Computed values

Within r²SCAN+U, CuFe2(AsO4)2(OH)2 [P-1] is found to have a phonon free energy Fph(50 K) of 102 meV per atom, a phonon free energy Fph(100 K) of 100 meV per atom, a phonon free energy Fph(200 K) of 93 meV per atom, a phonon free energy Fph(298 K) of 78 meV per atom, a phonon free energy Fph(600 K) of 3 meV per atom and a phonon free energy Fph(1000 K) of -149 meV per atom.
O₄TiV [Cm, No. 8] was studied in r²SCAN+U, where its phonon free energy Fph(50 K) equals 74 meV per atom, its phonon free energy Fph(100 K) equals 74 meV per atom, its phonon free energy Fph(200 K) equals 67 meV per atom, its phonon free energy Fph(298 K) equals 54 meV per atom, its phonon free energy Fph(600 K) equals -21 meV per atom and its phonon free energy Fph(1000 K) equals -175 meV per atom.
Within r2SCAN, AlCoRuTi [F-43m, No. 216] is found to have a phonon free energy Fph(50 K) of 47 meV per atom, a phonon free energy Fph(100 K) of 46 meV per atom, a phonon free energy Fph(200 K) of 36 meV per atom, a phonon free energy Fph(298 K) of 17 meV per atom, a phonon free energy Fph(600 K) of -82 meV per atom and a phonon free energy Fph(1000 K) of -271 meV per atom.
Ag2FeGeSe4 [Pmn21] was studied in r2SCAN, where its phonon free energy Fph(50 K) equals 24 meV per atom, its phonon free energy Fph(100 K) equals 17 meV per atom, its phonon free energy Fph(200 K) equals -9 meV per atom, its phonon free energy Fph(298 K) equals -47 meV per atom, its phonon free energy Fph(600 K) equals -206 meV per atom and its phonon free energy Fph(1000 K) equals -476 meV per atom.
Within r²SCAN+rVV10, Ba₂F₂Te [I4/mmm, No. 139] is found to have a phonon free energy Fph(50 K) of 26 meV per atom, a phonon free energy Fph(100 K) of 21 meV per atom, a phonon free energy Fph(200 K) of -3 meV per atom, a phonon free energy Fph(298 K) of -37 meV per atom, a phonon free energy Fph(600 K) of -186 meV per atom and a phonon free energy Fph(1000 K) of -444 meV per atom.
Within r²SCAN+U, AlCrCu₂O₄ [P-3m1, No. 164] is found to have a phonon free energy Fph(50 K) of 74 meV per atom, a phonon free energy Fph(100 K) of 72 meV per atom, a phonon free energy Fph(200 K) of 64 meV per atom, a phonon free energy Fph(298 K) of 49 meV per atom, a phonon free energy Fph(600 K) of -30 meV per atom and a phonon free energy Fph(1000 K) of -189 meV per atom.
GaLa₂MnO₆ [P2₁/c, No. 14] was studied in r²SCAN+U, where its phonon free energy Fph(50 K) equals 58 meV per atom, its phonon free energy Fph(100 K) equals 56 meV per atom, its phonon free energy Fph(200 K) equals 46 meV per atom, its phonon free energy Fph(298 K) equals 27 meV per atom, its phonon free energy Fph(600 K) equals -67 meV per atom and its phonon free energy Fph(1000 K) equals -249 meV per atom.
Within r²SCAN+U+rVV10, MoC4O4F6 [P-1] is found to have a phonon free energy Fph(50 K) of 106 meV per atom, a phonon free energy Fph(100 K) of 103 meV per atom, a phonon free energy Fph(200 K) of 93 meV per atom, a phonon free energy Fph(298 K) of 76 meV per atom, a phonon free energy Fph(600 K) of -4 meV per atom and a phonon free energy Fph(1000 K) of -159 meV per atom.
GaO₃V [Cmcm, No. 63] was studied in r²SCAN+U, where its phonon free energy Fph(50 K) equals 74 meV per atom, its phonon free energy Fph(100 K) equals 74 meV per atom, its phonon free energy Fph(200 K) equals 67 meV per atom, its phonon free energy Fph(298 K) equals 54 meV per atom, its phonon free energy Fph(600 K) equals -19 meV per atom and its phonon free energy Fph(1000 K) equals -172 meV per atom.
Within r2SCAN, O₅TaV [P4/n, No. 85] is found to have a phonon free energy Fph(50 K) of 73 meV per atom, a phonon free energy Fph(100 K) of 72 meV per atom, a phonon free energy Fph(200 K) of 62 meV per atom, a phonon free energy Fph(298 K) of 46 meV per atom, a phonon free energy Fph(600 K) of -40 meV per atom and a phonon free energy Fph(1000 K) of -207 meV per atom.
BiCu6O8 [Fm-3m] was studied in r2SCAN, where its phonon free energy Fph(50 K) equals 60 meV per atom, its phonon free energy Fph(100 K) equals 58 meV per atom, its phonon free energy Fph(200 K) equals 49 meV per atom, its phonon free energy Fph(298 K) equals 31 meV per atom, its phonon free energy Fph(600 K) equals -60 meV per atom and its phonon free energy Fph(1000 K) equals -237 meV per atom.
Al₂CrS₄ [I-4, No. 82] was studied in r2SCAN, where its phonon free energy Fph(50 K) equals 48 meV per atom, its phonon free energy Fph(100 K) equals 46 meV per atom, its phonon free energy Fph(200 K) equals 33 meV per atom, its phonon free energy Fph(298 K) equals 10 meV per atom, its phonon free energy Fph(600 K) equals -97 meV per atom and its phonon free energy Fph(1000 K) equals -298 meV per atom.
GeI₂ [P6₃mc, No. 186] was studied in r²SCAN+rVV10, where its phonon free energy Fph(50 K) equals 13 meV per atom, its phonon free energy Fph(100 K) equals 3 meV per atom, its phonon free energy Fph(200 K) equals -32 meV per atom, its phonon free energy Fph(298 K) equals -79 meV per atom, its phonon free energy Fph(600 K) equals -267 meV per atom and its phonon free energy Fph(1000 K) equals -578 meV per atom.
L10 AlMn was studied in r2SCAN, where its phonon free energy Fph(50 K) equals 45 meV per atom, its phonon free energy Fph(100 K) equals 43 meV per atom, its phonon free energy Fph(200 K) equals 33 meV per atom, its phonon free energy Fph(298 K) equals 12 meV per atom, its phonon free energy Fph(600 K) equals -91 meV per atom and its phonon free energy Fph(1000 K) equals -285 meV per atom.
Within r2SCAN, AlVO4 [C2/m] is found to have a phonon free energy Fph(50 K) of 85 meV per atom, a phonon free energy Fph(100 K) of 84 meV per atom, a phonon free energy Fph(200 K) of 79 meV per atom, a phonon free energy Fph(298 K) of 68 meV per atom, a phonon free energy Fph(600 K) of 1 meV per atom and a phonon free energy Fph(1000 K) of -140 meV per atom.
Within r2SCAN, beta-OsP₄ [P-1, No. 2] is found to have a phonon free energy Fph(50 K) of 61 meV per atom, a phonon free energy Fph(100 K) of 60 meV per atom, a phonon free energy Fph(200 K) of 52 meV per atom, a phonon free energy Fph(298 K) of 36 meV per atom, a phonon free energy Fph(600 K) of -49 meV per atom and a phonon free energy Fph(1000 K) of -219 meV per atom.
CdGa2SnAs4 [I-42m] was studied in r²SCAN+rVV10, where its phonon free energy Fph(50 K) equals 29 meV per atom, its phonon free energy Fph(100 K) equals 24 meV per atom, its phonon free energy Fph(200 K) equals 3 meV per atom, its phonon free energy Fph(298 K) equals -29 meV per atom, its phonon free energy Fph(600 K) equals -171 meV per atom and its phonon free energy Fph(1000 K) equals -417 meV per atom.
Within r2SCAN, Ba(ClO₄)₂·3H₂O [P6₃/m, No. 176] is found to have a phonon free energy Fph(50 K) of 151 meV per atom, a phonon free energy Fph(100 K) of 148 meV per atom, a phonon free energy Fph(200 K) of 137 meV per atom, a phonon free energy Fph(298 K) of 120 meV per atom, a phonon free energy Fph(600 K) of 40 meV per atom and a phonon free energy Fph(1000 K) of -113 meV per atom.
Within r2SCAN, MoN₂Zn [P6₃/mmc, No. 194] is found to have a phonon free energy Fph(50 K) of 70 meV per atom, a phonon free energy Fph(100 K) of 69 meV per atom, a phonon free energy Fph(200 K) of 61 meV per atom, a phonon free energy Fph(298 K) of 46 meV per atom, a phonon free energy Fph(600 K) of -34 meV per atom and a phonon free energy Fph(1000 K) of -196 meV per atom.
Within r2SCAN, CsF₂Li [C2/c, No. 15] is found to have a phonon free energy Fph(50 K) of 43 meV per atom, a phonon free energy Fph(100 K) of 39 meV per atom, a phonon free energy Fph(200 K) of 20 meV per atom, a phonon free energy Fph(298 K) of -8 meV per atom, a phonon free energy Fph(600 K) of -134 meV per atom and a phonon free energy Fph(1000 K) of -359 meV per atom.
ClCuHgSe [Pbam, No. 55] was studied in r2SCAN, where its phonon free energy Fph(50 K) equals 21 meV per atom, its phonon free energy Fph(100 K) equals 13 meV per atom, its phonon free energy Fph(200 K) equals -17 meV per atom, its phonon free energy Fph(298 K) equals -58 meV per atom, its phonon free energy Fph(600 K) equals -227 meV per atom and its phonon free energy Fph(1000 K) equals -511 meV per atom.
HoLiS₂ [R-3m, No. 166] was studied in r2SCAN, where its phonon free energy Fph(50 K) equals 35 meV per atom, its phonon free energy Fph(100 K) equals 32 meV per atom, its phonon free energy Fph(200 K) equals 16 meV per atom, its phonon free energy Fph(298 K) equals -11 meV per atom, its phonon free energy Fph(600 K) equals -136 meV per atom and its phonon free energy Fph(1000 K) equals -360 meV per atom.
Within r2SCAN, AlO₃Sm perovskite is found to have a phonon free energy Fph(50 K) of 73 meV per atom, a phonon free energy Fph(100 K) of 72 meV per atom, a phonon free energy Fph(200 K) of 64 meV per atom, a phonon free energy Fph(298 K) of 50 meV per atom, a phonon free energy Fph(600 K) of -28 meV per atom and a phonon free energy Fph(1000 K) of -185 meV per atom.
Within r2SCAN, N₆W₅ [P6₃/mcm, No. 193] is found to have a phonon free energy Fph(50 K) of 77 meV per atom, a phonon free energy Fph(100 K) of 76 meV per atom, a phonon free energy Fph(200 K) of 69 meV per atom, a phonon free energy Fph(298 K) of 55 meV per atom, a phonon free energy Fph(600 K) of -20 meV per atom and a phonon free energy Fph(1000 K) of -173 meV per atom.
Within r2SCAN, O₆PtSr₄ [R-3c, No. 167] is found to have a phonon free energy Fph(50 K) of 52 meV per atom, a phonon free energy Fph(100 K) of 50 meV per atom, a phonon free energy Fph(200 K) of 37 meV per atom, a phonon free energy Fph(298 K) of 17 meV per atom, a phonon free energy Fph(600 K) of -86 meV per atom and a phonon free energy Fph(1000 K) of -280 meV per atom.
MoO₅P [Cc, No. 9] was studied in r²SCAN+U, where its phonon free energy Fph(50 K) equals 91 meV per atom, its phonon free energy Fph(100 K) equals 90 meV per atom, its phonon free energy Fph(200 K) equals 83 meV per atom, its phonon free energy Fph(298 K) equals 70 meV per atom, its phonon free energy Fph(600 K) equals -3 meV per atom and its phonon free energy Fph(1000 K) equals -150 meV per atom.
AuO [C2/c] was studied in r2SCAN, where its phonon free energy Fph(50 K) equals 56 meV per atom, its phonon free energy Fph(100 K) equals 52 meV per atom, its phonon free energy Fph(200 K) equals 37 meV per atom, its phonon free energy Fph(298 K) equals 13 meV per atom, its phonon free energy Fph(600 K) equals -97 meV per atom and its phonon free energy Fph(1000 K) equals -299 meV per atom.
Within r2SCAN, BaGeO₆Te [P-31c, No. 163] is found to have a phonon free energy Fph(50 K) of 71 meV per atom, a phonon free energy Fph(100 K) of 70 meV per atom, a phonon free energy Fph(200 K) of 60 meV per atom, a phonon free energy Fph(298 K) of 44 meV per atom, a phonon free energy Fph(600 K) of -41 meV per atom and a phonon free energy Fph(1000 K) of -208 meV per atom.
Within r2SCAN, Na2UO2Se2 [C2/m] is found to have a phonon free energy Fph(50 K) of 37 meV per atom, a phonon free energy Fph(100 K) of 32 meV per atom, a phonon free energy Fph(200 K) of 11 meV per atom, a phonon free energy Fph(298 K) of -20 meV per atom, a phonon free energy Fph(600 K) of -157 meV per atom and a phonon free energy Fph(1000 K) of -397 meV per atom.
OTl₂ [R-3m, No. 166] was studied in r²SCAN+rVV10, where its phonon free energy Fph(50 K) equals 20 meV per atom, its phonon free energy Fph(100 K) equals 11 meV per atom, its phonon free energy Fph(200 K) equals -20 meV per atom, its phonon free energy Fph(298 K) equals -63 meV per atom, its phonon free energy Fph(600 K) equals -237 meV per atom and its phonon free energy Fph(1000 K) equals -528 meV per atom.
F₁₀SrTe₂ [C2/c, No. 15] was studied in r²SCAN+rVV10, where its phonon free energy Fph(50 K) equals 48 meV per atom, its phonon free energy Fph(100 K) equals 45 meV per atom, its phonon free energy Fph(200 K) equals 30 meV per atom, its phonon free energy Fph(298 K) equals 6 meV per atom, its phonon free energy Fph(600 K) equals -107 meV per atom and its phonon free energy Fph(1000 K) equals -315 meV per atom.
Within r2SCAN, O₂TeY₂ [Fddd, No. 70] is found to have a phonon free energy Fph(50 K) of 45 meV per atom, a phonon free energy Fph(100 K) of 42 meV per atom, a phonon free energy Fph(200 K) of 27 meV per atom, a phonon free energy Fph(298 K) of 2 meV per atom, a phonon free energy Fph(600 K) of -112 meV per atom and a phonon free energy Fph(1000 K) of -322 meV per atom.